Simulation summary

r²SCAN predicts that an In atom (bonded to 5 O; 2.63 Å from the defect) at interstitial H (charge -1; as a hydroxyl; nearest metals In at 2.6 Å, In at 2.6 Å, In at 2.8 Å, In at 2.9 Å and In at 3.3 Å) in a-InGaO (In:Ga = 2:1) (remark: not checked against measurements; a learned potential made the glass; metals trap two of the electrons, and in HSE06 such forms are almost never as stable as charge +1; without the cell's charged background, about 0.2 eV higher per unit of positive charge; with the core hole its sign may differ) has an initial-state In 1s binding-energy shift (relative to its element's mean in the defect-free film) of -0.41 eV and an initial-state In 1s binding-energy shift (relative to the same atom without the defect) of 0.48 eV.

r²SCAN predicts that an In atom (neighbours O at 2.05, 2.11, 2.17, 2.25, 2.27 and 2.55 Å; nearest metal Zn at 3.14 Å; 2.74 Å from the defect) at interstitial H (charge +1; as a hydroxyl; nearest metals Zn at 2.4 Å, In at 2.6 Å, In at 2.7 Å, Zn at 2.9 Å and Zn at 3.0 Å) in amorphous mixed oxide of indium, gallium and zinc in the atomic proportions 1:1:2 (remark: not checked against measurements; a learned potential made the glass; without the cell's charged background, about 0.2 eV higher per unit of positive charge; with the core hole its sign may differ) has an initial-state In 1s binding-energy shift (relative to its element's mean in the defect-free film) of 0.41 eV and an initial-state In 1s binding-energy shift (relative to the same atom without the defect) of 0.45 eV.

r²SCAN predicts that an In atom (bonded to 5 O and 1 H; to 6 O without the defect; 1.99 Å from the defect) at an O vacancy holding one H (charge +1; as H on metal; the missing O was bonded to 3 In and 1 Ga; nearest metals In at 2.5 Å, In at 2.5 Å, In at 2.7 Å, Ga at 2.7 Å and In at 3.0 Å) in a-InGaO (In:Ga = 1:1) (remark: not checked against measurements; a learned potential made the glass; includes a lasting rearrangement of the glass; without the cell's charged background, about 0.2 eV higher per unit of positive charge; with the core hole its sign may differ) has an initial-state In 1s binding-energy shift (relative to its element's mean in the defect-free film) of -0.05 eV and an initial-state In 1s binding-energy shift (relative to the same atom without the defect) of -0.07 eV.

r²SCAN predicts that an In atom (bonded to 6 O; 2.81 Å from the defect) at interstitial H (charge +1; as a hydroxyl; nearest metals In at 2.4 Å, In at 2.6 Å, Zn at 2.8 Å, In at 2.8 Å and In at 2.8 Å) in amorphous In-Zn oxide (In:Zn = 5:1) (remark: not checked against measurements; a learned potential made the glass; without the cell's charged background, about 0.2 eV higher per unit of positive charge; with the core hole its sign may differ) has an initial-state In 1s binding-energy shift (relative to its element's mean in the defect-free film) of 0.17 eV and an initial-state In 1s binding-energy shift (relative to the same atom without the defect) of 0.12 eV.

r²SCAN predicts that an In atom (bonded to 6 O; 3.21 Å from the defect) at an O vacancy holding two H (charge 0; as two H on metals; the missing O was bonded to 2 In and 1 Ga; nearest metals Ga at 2.0 Å, In at 2.0 Å, In at 2.2 Å, Ga at 3.2 Å and Ga at 3.4 Å) in amorphous mixed oxide of indium, gallium and zinc in the atomic proportions 3:2:1 (remark: not checked against measurements; a learned potential made the glass; with the core hole its sign may differ) has an initial-state In 1s binding-energy shift (relative to its element's mean in the defect-free film) of -0.46 eV and an initial-state In 1s binding-energy shift (relative to the same atom without the defect) of -0.06 eV.

r²SCAN gives an In atom (bonded to 5 O; 2.40 Å from the defect) at an O vacancy with one H 3.2 Å away (charge -1; as H on metal; the missing O was bonded to 4 In; the metals nearest to the vacant site are In at 1.8 Å, In at 1.8 Å, In at 2.4 Å, In at 3.8 Å and In at 3.8 Å) in a-InGaO (In:Ga = 3:1) (remark: not checked against measurements; a learned potential made the glass; metals trap two of the electrons, and in HSE06 such forms are almost never as stable as charge +1; without the cell's charged background, about 0.2 eV higher per unit of positive charge; with the core hole its sign may differ) an initial-state In 1s binding-energy shift (relative to its element's mean in the defect-free film) of -0.41 eV and an initial-state In 1s binding-energy shift (relative to the same atom without the defect) of -0.15 eV.

r²SCAN gives an In atom (bonded to 6 O; 3.80 Å from the defect) at an O vacancy with one H 2.9 Å away (charge -1; as H on metal; the missing O was bonded to 3 In and 1 Zn; the metals nearest to the vacant site are In at 1.9 Å, In at 2.1 Å, Zn at 2.2 Å, In at 2.2 Å and In at 3.6 Å) in amorphous mixed oxide of indium, gallium and zinc in the atomic proportions 4:1:1 (remark: not checked against measurements; a learned potential made the glass; it may ionize in a larger cell; metals trap two of the electrons, and in HSE06 such forms are almost never as stable as charge +1; without the cell's charged background, about 0.2 eV higher per unit of positive charge; with the core hole its sign may differ) an initial-state In 1s binding-energy shift (relative to its element's mean in the defect-free film) of -0.40 eV and an initial-state In 1s binding-energy shift (relative to the same atom without the defect) of -0.54 eV.

r²SCAN gives an In atom (bonded to 6 O; 3.52 Å from the defect) at an O vacancy holding one H (charge -1; as H on metal; the missing O was bonded to 2 In and 2 Zn; nearest metals In at 1.6 Å, In at 2.0 Å, Zn at 2.1 Å, Zn at 3.2 Å and Zn at 3.5 Å) in amorphous mixed oxide of indium, gallium and zinc in the atomic proportions 5:1:3 (remark: not checked against measurements; a learned potential made the glass; metals trap two of the electrons, and in HSE06 such forms are almost never as stable as charge +1; without the cell's charged background, about 0.2 eV higher per unit of positive charge; with the core hole its sign may differ) an initial-state In 1s binding-energy shift (relative to its element's mean in the defect-free film) of -0.38 eV and an initial-state In 1s binding-energy shift (relative to the same atom without the defect) of -0.07 eV.

r²SCAN predicts that an In atom (bonded to 6 O; 2.64 Å from the defect) at interstitial H (charge +1; as a hydroxyl; nearest metals Zn at 2.4 Å, In at 2.5 Å, In at 2.6 Å, In at 2.7 Å and Zn at 2.8 Å) in amorphous In-Zn oxide (In:Zn = 2:1) (remark: not checked against measurements; a learned potential made the glass; without the cell's charged background, about 0.2 eV higher per unit of positive charge; with the core hole its sign may differ) has an initial-state In 1s binding-energy shift (relative to its element's mean in the defect-free film) of 0.02 eV and an initial-state In 1s binding-energy shift (relative to the same atom without the defect) of 0.33 eV.

r²SCAN predicts that an In atom (with a share of the trapped electrons; neighbours O at 2.09, 2.11, 2.25 and 2.33 Å; nearest metal Ga at 2.63 Å; 2.56 Å from the defect) at interstitial H (charge -1; as a hydroxyl; nearest metals Ga at 2.4 Å, In at 2.6 Å, Ga at 2.6 Å, Ga at 2.9 Å and In at 3.2 Å) in a-InGaO (In:Ga = 1:5) (remark: not checked against measurements; a learned potential made the glass; metals trap two of the electrons, and in HSE06 such forms are almost never as stable as charge +1; includes a lasting rearrangement of the glass; without the cell's charged background, about 0.2 eV higher per unit of positive charge; with the core hole its sign may differ) has an initial-state In 1s binding-energy shift (relative to its element's mean in the defect-free film) of -0.07 eV and an initial-state In 1s binding-energy shift (relative to the same atom without the defect) of -0.39 eV.

r²SCAN gives an In atom (bonded to 5 O; 3.41 Å from the defect) at an O vacancy (charge 0; the missing O was bonded to 2 Ga and 1 Zn; nearest metals Ga at 1.3 Å, Zn at 1.9 Å, Ga at 2.7 Å, Zn at 2.8 Å and In at 3.4 Å) in amorphous mixed oxide of indium, gallium and zinc in the atomic proportions 2:1:2 (remark: not checked against measurements; a learned potential made the glass; includes a lasting rearrangement of the glass; with the core hole its sign may differ) an initial-state In 1s binding-energy shift (relative to its element's mean in the defect-free film) of 0.01 eV and an initial-state In 1s binding-energy shift (relative to the same atom without the defect) of -0.10 eV.

r²SCAN predicts that an In atom (with a share of the trapped electrons; neighbours O at 2.14, 2.17 and 2.18 Å; H at 2.08 Å; nearest metal In at 2.85 Å; 1.69 Å from the defect) at an O vacancy holding one H (charge -1; as H on metal; the missing O was bonded to 3 In; nearest metals In at 1.7 Å, In at 1.9 Å, In at 2.2 Å, In at 3.3 Å and In at 3.7 Å) in amorphous In2O3 (remark: not checked against measurements; a learned potential made the glass; the structure isn't a minimum in HSE06; it may ionize in a larger cell; metals trap two of the electrons, and in HSE06 such forms are almost never as stable as charge +1; without the cell's charged background, about 0.2 eV higher per unit of positive charge; with the core hole its sign may differ) has an initial-state In 1s binding-energy shift (relative to its element's mean in the defect-free film) of 0.39 eV and an initial-state In 1s binding-energy shift (relative to the same atom without the defect) of 0.54 eV.

r²SCAN predicts that an In atom (bonded to 5 O; 3.56 Å from the defect) at interstitial H (charge -1; as H on metal; nearest metals In at 1.8 Å, In at 2.1 Å, Ga at 2.7 Å, Ga at 2.8 Å and In at 3.2 Å) in amorphous mixed oxide of indium, gallium and zinc in the atomic proportions 2:3:1 (remark: not checked against measurements; a learned potential made the glass; the structure isn't a minimum in HSE06; usually not the lowest form at this charge; includes a lasting rearrangement of the glass; without the cell's charged background, about 0.2 eV higher per unit of positive charge; with the core hole its sign may differ) has an initial-state In 1s binding-energy shift (relative to its element's mean in the defect-free film) of 0.26 eV and an initial-state In 1s binding-energy shift (relative to the same atom without the defect) of 0.13 eV.

r²SCAN predicts that an In atom (bonded to 4 O and 1 H; to 5 O without the defect; 1.86 Å from the defect) at an O vacancy holding two H (charge 0; as two H on metals; the missing O was bonded to 2 In and 1 Zn; nearest metals Zn at 1.8 Å, In at 1.9 Å, In at 2.4 Å, In at 3.1 Å and Zn at 3.6 Å) in a-InZnO (In:Zn = 1:2) (remark: not checked against measurements; a learned potential made the glass; with the core hole its sign may differ) has an initial-state In 1s binding-energy shift (relative to its element's mean in the defect-free film) of 0.70 eV and an initial-state In 1s binding-energy shift (relative to the same atom without the defect) of 0.77 eV.

r²SCAN gives an In atom (bonded to 5 O and 1 H; to 6 O without the defect; 2.16 Å from the defect) at an O vacancy holding one H (charge +1; as H on metal; the missing O was bonded to 2 In, 1 Ga and 1 Zn; nearest metals Ga at 1.7 Å, In at 2.2 Å, In at 2.5 Å, Zn at 2.5 Å and Ga at 3.2 Å) in amorphous mixed oxide of indium, gallium and zinc in the atomic proportions 2:1:3 (remark: not checked against measurements; a learned potential made the glass; without the cell's charged background, about 0.2 eV higher per unit of positive charge; with the core hole its sign may differ) an initial-state In 1s binding-energy shift (relative to its element's mean in the defect-free film) of 0.07 eV and an initial-state In 1s binding-energy shift (relative to the same atom without the defect) of 0.12 eV.

r²SCAN gives an In atom (bonded to 6 O; to 5 O without the defect; 2.98 Å from the defect) at interstitial H (charge -1; as a hydroxyl; nearest metals Zn at 2.3 Å, Zn at 2.4 Å, Ga at 2.6 Å, Zn at 2.6 Å and In at 3.0 Å) in amorphous mixed oxide of indium, gallium and zinc in the atomic proportions 1:3:6 (remark: not checked against measurements; a learned potential made the glass; metals trap two of the electrons, and in HSE06 such forms are almost never as stable as charge +1; includes a lasting rearrangement of the glass; without the cell's charged background, about 0.2 eV higher per unit of positive charge; with the core hole its sign may differ) an initial-state In 1s binding-energy shift (relative to its element's mean in the defect-free film) of 0.04 eV and an initial-state In 1s binding-energy shift (relative to the same atom without the defect) of -0.17 eV.

r²SCAN gives an In atom (bonded to 5 O; 3.07 Å from the defect) at interstitial H (charge -1; as a hydroxyl; nearest metals In at 2.5 Å, In at 2.5 Å, In at 2.5 Å, Ga at 2.9 Å and Ga at 3.1 Å) in a-InGaO (In:Ga = 1:2) (remark: not checked against measurements; a learned potential made the glass; metals trap two of the electrons, and in HSE06 such forms are almost never as stable as charge +1; includes a lasting rearrangement of the glass; without the cell's charged background, about 0.2 eV higher per unit of positive charge; with the core hole its sign may differ) an initial-state In 1s binding-energy shift (relative to its element's mean in the defect-free film) of 0.37 eV and an initial-state In 1s binding-energy shift (relative to the same atom without the defect) of 0.30 eV.

r²SCAN gives an In atom (bonded to 6 O; 3.82 Å from the defect) at an O vacancy (charge +2; the missing O was bonded to 2 Ga and 1 Zn; nearest metals Zn at 2.1 Å, Ga at 2.4 Å, Zn at 2.9 Å, Ga at 2.9 Å and In at 3.1 Å) in amorphous InGaZnO4 (remark: not checked against measurements; a learned potential made the glass; without the cell's charged background, about 0.2 eV higher per unit of positive charge; with the core hole its sign may differ) an initial-state In 1s binding-energy shift (relative to its element's mean in the defect-free film) of 0.43 eV and an initial-state In 1s binding-energy shift (relative to the same atom without the defect) of 0.04 eV.

r²SCAN predicts that an In atom (bonded to 4 O; to 5 O without the defect; 2.48 Å from the defect) at an O vacancy holding two H (charge 0; as one H on metal and a hydroxyl; the missing O was bonded to 2 In and 1 Ga; nearest metals Ga at 1.9 Å, In at 2.3 Å, In at 2.5 Å, Zn at 3.2 Å and Zn at 3.8 Å) in amorphous mixed oxide of indium, gallium and zinc in the atomic proportions 5:1:6 (remark: not checked against measurements; a learned potential made the glass; it may ionize in a larger cell; with the core hole its sign may differ) has an initial-state In 1s binding-energy shift (relative to its element's mean in the defect-free film) of 0.84 eV and an initial-state In 1s binding-energy shift (relative to the same atom without the defect) of 0.51 eV.

r²SCAN predicts that an In atom (bonded to 6 O; 3.47 Å from the defect) at an O vacancy with one H 3.6 Å away (charge -1; as H on metal; the missing O was bonded to 3 In and 1 Zn; the metals nearest to the vacant site are In at 1.7 Å, In at 2.0 Å, In at 2.3 Å, In at 3.5 Å and In at 3.9 Å) in amorphous In-Ga-Zn oxide (In:Ga:Zn = 10:1:1) (remark: not checked against measurements; a learned potential made the glass; it may ionize in a larger cell; metals trap two of the electrons, and in HSE06 such forms are almost never as stable as charge +1; without the cell's charged background, about 0.2 eV higher per unit of positive charge; with the core hole its sign may differ) has an initial-state In 1s binding-energy shift (relative to its element's mean in the defect-free film) of -0.05 eV and an initial-state In 1s binding-energy shift (relative to the same atom without the defect) of -0.04 eV.

r²SCAN gives an In atom (bonded to 5 O; 3.95 Å from the defect) at an O vacancy (charge 0; the missing O was bonded to 2 Ga and 1 Zn; nearest metals Ga at 1.5 Å, Ga at 1.5 Å, Zn at 2.0 Å, Ga at 2.9 Å and Zn at 3.5 Å) in amorphous mixed oxide of indium, gallium and zinc in the atomic proportions 1:3:2 (remark: not checked against measurements; a learned potential made the glass; with the core hole its sign may differ) an initial-state In 1s binding-energy shift (relative to its element's mean in the defect-free film) of -0.01 eV and an initial-state In 1s binding-energy shift (relative to the same atom without the defect) of 0.08 eV.

r²SCAN predicts that an In atom (bonded to 5 O and 1 H; to 6 O without the defect; 2.30 Å from the defect) at an O vacancy holding one H (charge +1; as H on metal; the missing O was bonded to 1 In, 2 Ga and 1 Zn; nearest metals Ga at 1.8 Å, In at 2.3 Å, Ga at 2.8 Å, Zn at 2.9 Å and Zn at 3.2 Å) in amorphous mixed oxide of indium, gallium and zinc in the atomic proportions 1:4:1 (remark: not checked against measurements; a learned potential made the glass; without the cell's charged background, about 0.2 eV higher per unit of positive charge; with the core hole its sign may differ) has an initial-state In 1s binding-energy shift (relative to its element's mean in the defect-free film) of 0.21 eV and an initial-state In 1s binding-energy shift (relative to the same atom without the defect) of 0.25 eV.

r²SCAN predicts that an In atom (bonded to 4 O; to 6 O without the defect; 3.82 Å from the defect) at an O vacancy holding one H (charge -1; as H on metal; the missing O was bonded to 1 In and 2 Ga; nearest metals Ga at 1.9 Å, Ga at 1.9 Å, Zn at 3.0 Å, Ga at 3.1 Å and Ga at 3.2 Å) in amorphous mixed oxide of indium, gallium and zinc in the atomic proportions 1:2:1 (remark: not checked against measurements; a learned potential made the glass; it may ionize in a larger cell; metals trap two of the electrons, and in HSE06 such forms are almost never as stable as charge +1; includes a lasting rearrangement of the glass; without the cell's charged background, about 0.2 eV higher per unit of positive charge; with the core hole its sign may differ) has an initial-state In 1s binding-energy shift (relative to its element's mean in the defect-free film) of 0.08 eV and an initial-state In 1s binding-energy shift (relative to the same atom without the defect) of 0.40 eV.

r²SCAN predicts that an In atom (bonded to 6 O; 4.00 Å from the defect) at an O vacancy holding one H (charge -1; as H on metal; the missing O was bonded to 1 In and 2 Zn; nearest metals Zn at 1.7 Å, Zn at 1.9 Å, In at 2.1 Å, Zn at 3.3 Å and Zn at 3.5 Å) in a-InZnO (In:Zn = 1:1) (remark: not checked against measurements; a learned potential made the glass; it may ionize in a larger cell; metals trap two of the electrons, and in HSE06 such forms are almost never as stable as charge +1; without the cell's charged background, about 0.2 eV higher per unit of positive charge; with the core hole its sign may differ) has an initial-state In 1s binding-energy shift (relative to its element's mean in the defect-free film) of -0.37 eV and an initial-state In 1s binding-energy shift (relative to the same atom without the defect) of 0.05 eV.

r²SCAN gives an In atom (bonded to 5 O; 3.35 Å from the defect) at an O vacancy holding one H (charge +1; as H on metal; the missing O was bonded to 4 Zn; nearest metals Zn at 1.9 Å, Zn at 2.0 Å, Zn at 2.2 Å, Zn at 2.3 Å and Zn at 2.7 Å) in amorphous In-Zn oxide (In:Zn = 1:5) (remark: not checked against measurements; a learned potential made the glass; without the cell's charged background, about 0.2 eV higher per unit of positive charge; with the core hole its sign may differ) an initial-state In 1s binding-energy shift (relative to its element's mean in the defect-free film) of 0.22 eV and an initial-state In 1s binding-energy shift (relative to the same atom without the defect) of 0.03 eV.

r²SCAN gives an In atom (bonded to 6 O; to 5 O without the defect; 3.67 Å from the defect) at an O vacancy holding two H (charge 0; as two H on metals; the missing O was bonded to 1 In, 1 Ga and 2 Zn; nearest metals Ga at 1.6 Å, Zn at 1.9 Å, In at 2.5 Å, Zn at 2.7 Å and Zn at 3.4 Å) in amorphous mixed oxide of indium, gallium and zinc in the atomic proportions 4:2:3 (remark: not checked against measurements; a learned potential made the glass; with the core hole its sign may differ) an initial-state In 1s binding-energy shift (relative to its element's mean in the defect-free film) of -0.23 eV and an initial-state In 1s binding-energy shift (relative to the same atom without the defect) of -0.11 eV.